[HSE06] bixbyite indium oxide, pair made of a Zr substitutional on In and a N substitutional on O, lowest-energy configuration for each charge state (remark: not checked against measurements): minimum principal component of the elastic dipole tensor for q = 0 (positive = expansive) = 0.5 eV, median of the three elastic dipole tensor eigenvalues for the defect with charge 0 (positive when the crystal tends to expand) = 0.8 eV, elastic dipole tensor, max. principal value (q = 0, > 0 for expansion) = 1.9 eV
[RPBE//rev-vdW-DF2] dissociation of adsorbed Ta(CH3)2(NH)Cl2 to adsorbed Ta(CH3)2Cl2 and NH on N-terminated ε-TaN(10-11) (remark: this method puts whole depositions too far uphill): Δ_rE for separately adsorbed species = -0.38 eV
[PBE0-D3(BJ)/SMD//B3LYP-D4] reaction in which H2O2 oxidizes the Si-Si bond of the silicon model cluster Si(OH)3-SiH(SiH3)2 in water, reactants plus 3 explicit H2O, etchant conc. 1 M, multistep oxidative route (remark: this method missed its lab check; the change with temperature is unreliable): log10 k (Eyring, per bond, k in s⁻¹, 80 °C, 1 M etchant) = -1.9
[r2SCAN] amorphous In-Zn mixed oxide with a molar In-to-Zn ratio of 1:5, In atom (with a share of the trapped electrons; neighbours O at 2.08, 2.16 and 2.24 Å; nearest metal Zn at 2.68 Å; 1.25 Å from the defect) at an O vacancy (charge 0; the missing O was bonded to 2 In and 2 Zn; nearest metals In at 1.2 Å, Zn at 2.0 Å, In at 2.5 Å, Zn at 2.7 Å and Zn at 3.6 Å) (remark: such values missed their lab check, which had only other elements; a learned potential made the glass): ¹¹⁵In NMR quadrupolar coupling parameter C_Q = 262 MHz, asymmetry η_Q of the quadrupole coupling tensor = 0.84
[r²SCAN+rVV10 with PBEsol's Born charges and ε∞] TiO2 (anatase, 16 f.u.) with Er on 1 of the Ti sites and 1 H in interstitial positions, most stable ordering found, relaxed to zero stress, space group Pm, a ≤ b in the parent anatase cell, single domain at 0 K, clamped lattice (remark: this method missed its lab check): effective k value along a over ±1 MV/cm = 53.8, polarization change ΔP along a under an applied field of 1 MV/cm = 4.68 μC cm⁻², stored energy density ∫E dP from 0 to 1 MV/cm along a = 2.32 J/cm³
[r²SCAN+rVV10] amorphous phase of Hf2Si2O5N2, reaction Si-N + HBr → Si-Br + H-N of one molecule with one Si-N bond, at one 1.78 Å bond picked for a low transition state, with the attacked Si bonded to 2 O and 2 N, and the leaving N to 1 Si and 3 Hf at angles of 98°, 112° and 136° to the bond, in the product (remark: a learned potential made the glass; other bonds change too): Si–N distance (attacked atom to leaving atom) = 3.35 angstrom, internuclear distance r between the attacked silicon and the bromine of the attacking molecule = 2.19 angstrom, r(Br_mol···H_transferred) = 2.25 angstrom, leaving N–transferred H separation = 1.03 angstrom
[r²SCAN+rVV10] AlN(10-10), with one NH2 on each top Al and one H on each top N, W atom (in F5W; bonded to 5 F, and to 2 N of the surface) of reacted WF6 (split into F5H2NW (with NH2 from the slab, on N) and F (on Al)), coverage 1.08 per nm² (remark: other products may be lower): W-F bond length (min) = 1.87 angstrom, maximum bond distance r_max(W–F) = 1.97 angstrom, shortest W–N_surf bond distance = 1.95 angstrom, maximum W–N bond distance to the substrate = 2.26 angstrom, height along the surface normal, measured from the adsorbate-free slab's topmost heavy atom = 1.8 angstrom
[r²SCAN+rVV10] Pca2₁ HfO2 with 6.25% La on cation sites and 3.12% H on anion sites, fully relaxed, single Hf30La2O62H2 SQS (remark: not checked against measurements): calculated bandgap (counting any defect levels) = 4.67 eV
[r2SCAN] W substituting for Ni at the coincidence interface of NiAl(110) with Ru(0001), one solute atom per 0.93 nm², matched at 8:15 surface cells, rotated by 30°, Ru strained by -0.2% and -2.2% (remark: not checked against measurements; an idealized interface, with no sites tried inside the Ru; the conductor would break within itself first): ΔE_seg (substitutional in bulk NiAl → Ru fracture surface, negative means binding) = 0.20 eV
[HSE06] wurtzite GaN (P63mc), Be on Ga's site next to P on N's site, charge 0, spin 1/2, about Cs symmetry, nucleus: Ga with 3 N at 1.92 to 1.94 Å and 1 P at 2.24 Å, 2.24 Å from the atom with the most spin, mean of 2 alike (remark: the isotropic part lacks core polarization): ⁶⁹Ga A-tensor eigenvalue of least magnitude = -29.8 MHz, intermediate-magnitude principal value of the ⁶⁹Ga hyperfine tensor = -43.0 MHz, gallium-69 hyperfine parameter along the principal axis of strongest coupling = -44.3 MHz
[r²SCAN ΔSCF on r²SCAN+rVV10 geometries] hydroxylated (111) surface of MgO with a bridging OH coverage of 13.1 nm⁻², Cl atom (bonded to Mo; one of 2 alike) of intact adsorbed MoO2Cl2, adsorbate coverage of 1.09 per nm² (remark: not checked against measurements; a bond of the surface opens): initial-state contribution to the Cl 2p3/2 core-level shift relative to Cl bonded to Mo in gas-phase MoO2Cl2 = -3.66 eV
[r²SCAN on HSE06 geometries] ordered Hf0.5Zr0.5O2 (Pc), pair made of a Ga substitutional on Hf and an Al substitutional on Zr, polar orthorhombic phase, Hf and Zr in alternate (001) planes, charge -1, spin 1/2, about C1 symmetry, nucleus: Zr with 7 O at 2.01 to 2.42 Å, 2.42 Å from the atom with the most spin (remark: this charge is never the stable one; the isotropic part lacks core polarization; in a test radical the isotropic part was over 25% off the all-electron value): ⁹¹Zr anisotropic hyperfine coupling constant b (A∥ = a + 2b) = 0.29 MHz
[transition-state theory with Eckart tunneling on ωB97M-V//ωB97X-D3(BJ)] gas-phase ligand-exchange reaction GaH(CH3)2 + AlH3 → GaH2(CH3) + AlH2(CH3) (remark: not checked against measurements; in ωB97M-V at 300 °C it's limited by collisions, so only an upper bound; overstated, as the saddle lies below the reactants): common logarithm of the limiting high-pressure reaction probability per collision at 100 °C = 0.0, common logarithm of the limiting high-pressure reaction probability per collision at 200 °C = 0.0, common logarithm of the limiting high-pressure reaction probability per collision at 300 °C = -0.1, common logarithm of the limiting high-pressure reaction probability per collision at 400 °C = -0.4
[r²SCAN+rVV10] clean Ge(100)-p(2×2) with buckled dimers, N atom (in C6H18N3Ti; bonded to 2 C and Ti, and to Ge of the surface) of the adsorbed product of the step Ti(NMe2)4 → Ti(NMe2)3* + NMe2*, adsorbate coverage of 0.78 per nm² (remark: the product may have lower forms): length of the N–C bond = 1.47 angstrom, length of the N–Ti bond = 2.14 angstrom, adsorbate–surface N–Ge bond length = 2.02 angstrom, height along the surface normal, measured from the adsorbate-free slab's topmost heavy atom = 1.2 angstrom
[r²SCAN with a full core hole] amorphous Ga-Zn mixed oxide with a molar Ga-to-Zn ratio of 1:5, O atom (neighbours Zn at 1.91 Å (which has 4 O), Zn at 1.99 Å (4 O), Zn at 2.02 Å (5 O), Zn at 2.03 Å (4 O); 3.3 Å from the defect) at an O vacancy (charge 0; the missing O was bonded to 2 Ga and 1 Zn; nearest metals Ga at 1.3 Å, Ga at 1.5 Å, Zn at 2.6 Å, Zn at 3.1 Å and Zn at 3.1 Å) (remark: such values missed their lab check; a learned potential made the glass): ΔE_onset (O K-edge XAS, relative to the same atom without the defect) = -0.08 eV, ΔE_centroid (O K-edge XAS, relative to the same atom without the defect) = 0.31 eV
[r2SCAN] oxygen-vacancy–hydrogen complex near the interface of an amorphous La2O3 film on amorphous SiO2, depth in a-La2O3 = 6.1 Å, relative to interface 1 (remark: one site in one model; a nearby site is lower; a lower state of another sort isn't counted; a lower structure may be missing; the passivant doesn't stay bonded at the defect; its depth differs with its charge; not checked against measurements): E_b (positive if bound) vs. interstitial H 5.5 Å into amorphous La2O3, E_F at the valence band maximum of amorphous La2O3 = 0.24 eV
[rev-vdW-DF2] cluster of 6 Mn atoms on the bare GaAs(110) surface, prior to any reaction with the substrate (remark: the same calculation in r2SCAN+rVV10 missed its lab check; a larger cell may hold a lower, longer shape; rests on an intact structure that is metastable against reacting with the surface; its magnetic state differs between methods; the flat form isn't level): energy of the heaped or upright form relative to the flat-lying form = 0.18 eV
[BEEF-vdW on rev-vdW-DF2 geometries] clean Ag(111) single-crystal surface, ordered monolayer of the sulfonic acid C8H18O3S (R-SO3H → RSO3* + ½ H2, R = octyl), 4.63 molecules/nm², 1 per cell (remark: not checked against measurements): SAM formation energy per molecule vs the unfunctionalized surface and gas-phase precursor (negative if exothermic) = -0.99 eV, Φ_bare = 4.65 eV
[r²SCAN+rVV10] pristine (0001) facet of β-phase Si3N4, surface N atom (bonded to 2 Si, and to C of the adsorbate; 0.3 Å below the adsorbate-free surface's top heavy atom; one of 2 alike) beside intact adsorbed hexafluoroacetylacetone (enol), adsorbate coverage of 0.67 per nm² (remark: the surface is metastable, as it has a lower form; at best metastable, as a reacted form is lower): N-Si bond length (min) = 1.71 angstrom, maximum bond distance r_max(N–Si) = 1.72 angstrom, surface–adsorbate N–C bond length = 1.45 angstrom
[optB88-vdW//rev-vdW-DF2] reaction IrCp(CO)2* → IrCp(CO)* + CO* on Ir(111) precovered with 3.7 NH per nm², slab cell with a surface area of 1.61 nm² (remark: the same calculation in rev-vdW-DF2 missed its lab check on clean surfaces' barriers; the layer has a lower arrangement that the search missed; the search may have missed a lower arrangement of the layer): transition-state energy referenced to the vapor-phase reactant = -2.38 eV
[PBEsol] (101) surface of α-cristobalite SiO2 with 4.9 Q³ silanols/nm², band of the Mo-O stretch of O bonded to Mo and Si (mixed with the Si-O stretch of O bonded to Mo and Si; bend of OH bonded to Si; one mode per cell) at the reacting site before the step O-MoCl4* + BEt3 → O-MoEtCl3* + BEt2Cl (earlier: MoCl5 binds at O-H and loses Cl as HCl), 1.6 nm² per periodic cell (remark: such values missed their lab check in r2SCAN+rVV10): harmonic vibrational frequency = 954 cm^-1
[r²SCAN+rVV10] polar Pca2_1 HfO2(001) slab between the Ti faces of two TiN(111) electrodes shorted together, 8 cation planes thick, rock-salt TiN strained to fit the film, abrupt single-domain model, polarization counted from cubic fluorite, with 1/2 O added and 1/2 H added for each outermost cation at its top interface, polarized toward the top interface (remark: not checked against measurements): Δ(E_CBM − E_F) at the top interface relative to the stoichiometric termination = -0.13 eV
[r2SCAN] amorphous In-Ga-Zn-O (In:Ga:Zn = 1:3:2), Zn atom (bonded to 5 O; 3.26 Å from the defect) at an O vacancy with one H 2.1 Å away (charge -1; as H on metal; the missing O was bonded to 1 In, 1 Ga and 1 Zn; the metals nearest to the vacant site are Zn at 1.5 Å, Ga at 1.6 Å, In at 2.4 Å, Ga at 3.1 Å and Zn at 3.3 Å) (remark: not checked against measurements; a learned potential made the glass; the structure isn't a minimum in HSE06; metals trap two of the electrons, and in HSE06 such forms are almost never as stable as charge +1; without the cell's charged background, about 0.2 eV higher per unit of positive charge; with the core hole its sign may differ): initial-state Zn 1s core-level binding energy shift relative to the Zn average in the defect-free film = -0.13 eV, Zn 1s binding energy shift in the initial-state approximation, relative to the same atom without the defect = -0.07 eV
[r²SCAN+rVV10] polar Pca2_1 ZrO2(001) slab between the Ti faces of two TiN(111) electrodes shorted together, 8 cation planes thick, rock-salt TiN strained to fit the film, abrupt single-domain model, polarization counted from cubic fluorite, polarized from bottom to top, with one O moved from the film's outermost layer into the electrode at the bottom interface, one per 80 Å², neutral cell, planes counted from the interface that the polarization points away from (remark: not checked against measurements; an electrode reconstructed; the defect may be spread over several sites): defect-induced Δ(E_band − E_F) in cation plane 1 = 0.06 eV, defect-induced Δ(E_band − E_F) in cation plane 2 = 0.11 eV, defect-induced Δ(E_band − E_F) in cation plane 3 = 0.07 eV, defect-induced Δ(E_band − E_F) in cation plane 4 = 0.04 eV, defect-induced Δ(E_band − E_F) in cation plane 5 = 0.04 eV, defect-induced Δ(E_band − E_F) in cation plane 6 = 0.02 eV
[PBEsol] Mo (molybdenum) (Im-3m), Au solute atom at the (110) surface, stepped (5 4 -1) surface without reconstruction, 11.5 Å terraces, step edges parallel to [1-11] and decorated with Au adatoms 8.1 Å apart: vertical distance above the unrelaxed step edge = -0.09 angstrom, Δx from the unrelaxed step edge (+x towards the lower terrace) = 2.47 angstrom, shortest Au-Mo interatomic distance = 2.64 angstrom
[r²SCAN+rVV10//rev-vdW-DF2] the reaction Al(C2H5)F* → Al(C2H5)* + F* on Al/Ru-terminated RuAl(110) (remark: the same calculation in rev-vdW-DF2 missed its lab check; the slab's lower magnetic state isn't used; the top lies below the separated reactants or products): barrier height from the adsorbed reactant to the transition state = 0.57 eV
[r2SCAN] Te at the Σ3 (111)[1-10] symmetric tilt grain boundary in fcc Cu, most stable site, one solute atom per 0.66 nm²: shortest Te-Cu distance from the solute = 2.62 angstrom, Bader charge of the Te solute = -0.15 e, atomic volume of the Te solute (Voronoi) = 12.9 Å3
[rev-vdW-DF2] clean Rh(111) single-crystal surface, ordered monolayer of the phosphonic acid C11H25O4P (R-PO(OH)2 → RPO3H* + ½ H2, R = 11-hydroxyundecyl), 4.02 molecules/nm², 1 per cell (remark: this kind of calculation missed its lab check): monolayer height, measured from the uncoated surface's highest atom to the molecules' highest atom with H omitted = 13.4 angstrom
[r²SCAN+rVV10//rev-vdW-DF2] the reaction RhCl3* → RhCl2* + Cl* on Al/Rh-terminated RhAl(110) precovered with 15.8 Rh per nm², 1.01 nm² cell (remark: the same calculation in rev-vdW-DF2 missed its lab check on clean surfaces' barriers; the surface itself rearranges): transition-state energy referenced to the vapor-phase reactant = -5.45 eV
[r²SCAN ΔSCF] monoclinic zirconia (P21/c), pair made of a Ti substitutional on Zr and a Ge substitutional on Zr, charge 0, atom: O with 1 Ge at 1.89 Å and 2 Zr at 2.20 to 2.23 Å, 1.9 Å from the defect (remark: such values missed their lab check): O 1s core-level shift relative to the same site in the perfect crystal = -0.09 eV, O 1s core-level shift with respect to the site-averaged pristine bulk value = 0.13 eV, initial-state term of ΔE_B(O 1s) (defective minus perfect crystal, same site) = 0.02 eV, screening contribution to the O 1s binding-energy shift with respect to the corresponding site in the pristine crystal = -0.11 eV
[harmonic transition-state theory on rev-vdW-DF2] Cl transfer to the surface (Al(CH3)2Cl* → Al(CH3)2* + Cl*) on the Al-terminated Al3Ta(110) slab with a preadsorbed F layer of 15.1 atoms nm⁻², slab cell with a surface area of 1.4 nm² (remark: this method missed its lab check on clean surfaces' barriers; the surface itself rearranges; the layer rearranges into a lower form than its reference; the layer has a lower arrangement that the search missed; counts from the reactant's rearranged layer; the search may have missed a lower arrangement of the layer; may include a further rebuilding of the surface; may be too fast, as any rise to the separated fragments isn't counted): log10 k_fwd (s⁻¹) at 200 °C = 12.1, log10 k_fwd (s⁻¹) at 300 °C = 12.2, log10 k_fwd (s⁻¹) at 400 °C = 12.3
[harmonic transition-state theory on RPBE//rev-vdW-DF2] Me-amd elimination, SiH3N(C(CH3)(NCH3))(CH3)* → Me-amd* + SiH3*, on Ni/Si-terminated NiSi(010) (b < a < c axis convention), Me-amd: N,N'-dimethylacetamidinate (remark: it probably has a faster way to split): log10 k_fwd (s⁻¹) at 200 °C = 6.8, log10 k_fwd (s⁻¹) at 300 °C = 7.8, log10 k_fwd (s⁻¹) at 400 °C = 8.5, log10 of the reactive uptake coefficient per gas-surface collision at T = 300 °C = -8.6